ZrO$_2$ in the monoclinic P21/c phase, Al substituting on 12.5% of cation sites and F on 6.25% of anion sites, zero pressure, one Zr$_{28}$Al$_4$O$_{60}$F$_4$ SQS
functional: HSE06 on r2SCAN+rVV10 geometries
remark: not checked against measurements; the polar phase is strongly distorted; a more distorted form of the stress-free polar phase is lower
energy referenced to the polar Pca21 structure: -66.7 meV per formula unit

tetragonal (P42/nmc) ZrO2 with Cd on 6.25% of the cation sites and compensating vacancies on 3.12% of the O sites, stress-free, one quasi-random Zr30Cd2O62 cell
functional: r²SCAN
remark: the same calculation in r2SCAN+rVV10 missed its lab check
energy referenced to the polar Pca21 structure: -6.0 meV per formula unit

Ge:Hf$_{0.5}$Zr$_{0.5}$O$_2$ in the antipolar Pbca phase, 9.38 cation% Ge, zero pressure, one Zr$_{15}$Hf$_{14}$Ge$_3$O$_{64}$ SQS
functional: r2SCAN+rVV10
remark: not checked against measurements
energy referenced to the polar Pca21 structure: 34.9 meV per formula unit

vacancy-compensated Sm-doped ZrO$_2$ in the antipolar Pbca structure, 6.25% Sm on cation sites, 1.56% V_O on O sites, zero pressure, one Zr$_{30}$Sm$_2$O$_{63}$ SQS
functional: PBEsol
remark: not checked against measurements
energy referenced to the polar Pca21 structure: -5.7 meV per formula unit

non-polar orthorhombic (Pbcn) HfO2 with Sr on 6.25% of the cation sites and compensating vacancies on 3.12% of the O sites, with the dopants filling adjacent cation planes in turn, normal to the polar phase's b axis, supercell of Hf$_{30}$Sr$_2$O$_{62}$, σ$_{ij}$ = 0 for all components
functional: PBEsol
remark: not checked against measurements
energy referenced to the polar Pca21 structure: 97.3 meV per formula unit

vacancy-compensated Gd-doped HfO$_2$ in the antipolar Pbca structure, 6.25% Gd on cation sites, 1.56% V_O on O sites, zero pressure, one Hf$_{30}$Gd$_2$O$_{63}$ SQS
functional: r²SCAN
remark: not checked against measurements
energy referenced to the polar Pca21 structure: -12.5 meV per formula unit

tetragonal (P42/nmc) Hf0.5Zr0.5O2 with Pb on 9.38% of the cation sites and compensating vacancies on 4.69% of the O sites, stress-free, one quasi-random Zr15Hf14Pb3O61 cell
functional: r²SCAN
remark: the same calculation in r2SCAN+rVV10 missed its lab check; the tetragonal cell is distorted, and is tetragonal only on average
energy referenced to the polar Pca21 structure: -15.2 meV per formula unit

tetragonal (P42/nmc) phase of ZrO$_2$ doped with Cr on 12.5% of cation sites, with 3.12% of the O sites vacant for charge compensation, zero pressure, one Zr$_{28}$Cr$_4$O$_{62}$ SQS
functional: r2SCAN+rVV10
remark: this method missed its lab check; the tetragonal cell is distorted, and is tetragonal only on average
energy referenced to the polar Pca21 structure: -21.3 meV per formula unit

La,Si-codoped t-Hf$_{0.5}$Zr$_{0.5}$O$_2$ (P42/nmc) with 6.25% La and 3.12% Si on the cation sublattice and 1.56% of O sites vacant for charge compensation, zero pressure, one Zr$_{15}$Hf$_{14}$La$_2$SiO$_{63}$ SQS
functional: PBEsol
remark: the same calculation in r2SCAN+rVV10 missed its lab check
energy referenced to the polar Pca21 structure: -23.0 meV per formula unit

P21/c ZrO$_2$ with 12.5% of the cations replaced by In and 12.5% by Nb, zero pressure, one Zr$_{24}$In$_4$Nb$_4$O$_{64}$ SQS
functional: r²SCAN
remark: not checked against measurements
energy referenced to the polar Pca21 structure: -37.3 meV per formula unit

monoclinic (P21/c) ZrO$_2$ with Gd on 6.25% and Ga on 6.25% of cation sites and compensating vacancies on 3.12% of O sites, zero pressure, one Zr$_{28}$Gd$_2$Ga$_2$O$_{62}$ SQS
functional: r²SCAN
remark: not checked against measurements
energy referenced to the polar Pca21 structure: -30.0 meV per formula unit

HfO$_2$:Al,Gd (Pbcn, cation fractions 3.12% Al and 3.12% Gd, compensating V_O on 1.56% of O sites), zero pressure, one Hf$_{30}$AlGdO$_{63}$ SQS
functional: r2SCAN+rVV10
remark: not checked against measurements
energy referenced to the polar Pca21 structure: 60.5 meV per formula unit

antipolar orthorhombic (Pbca) ZrO2 with In on 3.12% of the cation sites and Ta on 3.12% of the cation sites, stress-free, one quasi-random Zr30InTaO64 cell
functional: r²SCAN
remark: not checked against measurements
energy referenced to the polar Pca21 structure: -10.2 meV per formula unit

monoclinic (P21/c) HfO2 with Sn on 6.25% of the cation sites, stress-free, one quasi-random Hf30Sn2O64 cell
functional: r2SCAN+rVV10
remark: not checked against measurements
energy referenced to the polar Pca21 structure: -39.7 meV per formula unit

tetragonal (P42/nmc) Hf0.25Zr0.75O2 with uncompensated vacancies on 4.69% of the O sites, stress-free, one quasi-random Zr24Hf8O61 cell
functional: HSE06 on r2SCAN+rVV10 geometries
remark: the same calculation in r2SCAN+rVV10 missed its lab check
energy referenced to the polar Pca21 structure: 30.1 meV per formula unit

antipolar Pbca-HfO$_2$ with 6.25% of the host cations replaced by indium and 6.25% by niobium, zero pressure, one Hf$_{28}$In$_2$Nb$_2$O$_{64}$ SQS
functional: PBEsol
remark: not checked against measurements
energy referenced to the polar Pca21 structure: -13.5 meV per formula unit